Calculated properties

formula  case  functional  remark  result
N on O's site in amorphous In-Ga oxide (In:Ga = 3:1)  at an O site originally bonded to Ga at 1.84 Å, Ga at 1.88 Å, In at 2.18 Å  HISS  a learned potential made the glass; not checked against measurements, and a related check on crystals missed; a single hole may be bound too weakly; one site in one model  effective correlation energy U_eff 0.25 eV
MoO2(NH)Cl adsorbed on Mo/N-terminated β-Mo2N(001)  -  optB88-vdW//rev-vdW-DF2  the same calculation in rev-vdW-DF2 missed its lab check; the program warned about an electronic state  formation energy E_f with respect to solid molybdenum and gaseous HCl, NH3, H2O and H2 -4.93 eV
gaseous InOCl⁻  doublet, anion of: chlorooxoindium  ωB97X-D3(BJ)  -  distance between In and O 1.952 Å; distance between In and Cl 2.525 Å; Cl–In–O valence angle 119 degrees
reaction Cu(acac)* + O* → Cu(CH3C(O)CHC(CH2)O)* + OH* on Cu(111)  acac: acetylacetonate  RPBE//rev-vdW-DF2  this method puts whole depositions too far uphill  ΔrE for separately adsorbed species 0.77 eV